Calculated properties

As vacancy plus O close to the interface between Al2O3 and the cation-terminated (001) face of In0.5Ga0.5As, 2.0 Å into the In0.5Ga0.5As from interface 1, the upper cation-terminated (001) face of In0.5Ga0.5As against Al2O3
functional: HISS
remark: one site in one model; one charge is only metastable; includes a wider rearrangement of the stack; the same calculation in HSE06 missed its lab check
E(+1/0) − EV, with EV of In0.5Ga0.5As: 1.29 eV
E(+1/-1) − EV, with EV of In0.5Ga0.5As: 1.06 eV

an As vacancy near the interface of pseudomorphic In0.5Ga0.5As on InP(001), 9.6 Å into the In0.5Ga0.5As from interface 2, at a site bonded to 2 Ga + 2 In
functional: DFT-r2SCAN
remark: one site in one model; one charge is only metastable; not converged with the cell's size; the same calculation in HSE06 missed its lab check
E(+1/-1) − EV, with EV of In0.5Ga0.5As: 0.49 eV
E(0/-1) − EV, with EV of In0.5Ga0.5As: 0.46 eV
E(-1/-2) − EV, with EV of In0.5Ga0.5As: 0.86 eV